Simulation summary

## AlH(CH3)2 adsorbed on F-precovered (17.2 nm⁻²) Al-terminated Al3Ta(110), 1.4 nm² cell
rev-vdW-DF2 results
remark: the surface itself rearranges; an adsorbed state may be short-lived; it may split as it lands; the layer has a lower arrangement that the search missed; may include a further rebuilding of the surface; the layer is metastable
Bader charge on the adsorbate (net): 0.05 e
work function change upon adsorption, ΔΦ: 0.44 eV
upper end of the adsorbate's harmonic vibrational spectrum: 2994 1/cm